DFT results

At the r2SCAN level, a Ga atom (bonded to 4 O; 3.28 Å from the defect) at an O vacancy holding one H (charge -1; as H on metal; the missing O was bonded to 1 In, 1 Ga and 1 Zn; nearest metals Zn at 1.5 Å, Ga at 2.0 Å, In at 2.8 Å, In at 3.2 Å and Ga at 3.3 Å) in InGaZnO4 (amorphous, quench rate = 270 K/ps) (remark: not checked against measurements; a learned potential made the glass; it may ionize in a larger cell; metals trap two of the electrons, and in HSE06 such forms are almost never as stable as charge +1; without the cell's charged background, about 0.2 eV higher per unit of positive charge; with the core hole its sign may differ) shows a Ga 1s XPS binding energy shift (initial-state approximation) referenced to the mean of all Ga sites in the defect-free film of -0.07 eV and an initial-state gallium 1s core-electron binding energy minus that of the same atom without the defect of 0.07 eV.